Computed values

Task: estimate the PBEsol on HSE06 geometries result for tin on the silicon site paired with a vacancy on the oxygen sublattice in α-quartz silicon(IV) oxide (P3221, #154) (charge -1, spin 1/2, about C1 symmetry, nucleus: O with 1 Si at 1.58 Å and 1 Sn at 2.02 Å, 2.02 Å from the atom with the most spin).
Answer: ¹⁷O isotropic hyperfine coupling constant -29.0 MHz, ¹⁷O anisotropic HFCC A_aniso (A∥ = A_iso + 2A_aniso) -4.24 MHz, ¹⁷O CQ -4.24 MHz and Voronoi atomic spin population ρ 0.029 electrons

Q: What does r2SCAN on HSE06 geometries give for a hydrogen interstitial defect paired with a hydrogen interstitial defect in baddeleyite-type hafnium(IV) oxide (charge +1, spin 1/2, about C1 symmetry, nucleus: O with 4 Hf at 2.12 to 2.28 Å, 2.13 Å from the atom with the most spin) (remark: this charge is never the stable one; in a test radical the isotropic part was over 25% off the all-electron value)?
A: The ¹⁷O isotropic hyperfine coupling constant is -6.98 MHz and the ¹⁷O anisotropic HFCC A_aniso (A∥ = A_iso + 2A_aniso) is -6.61 MHz.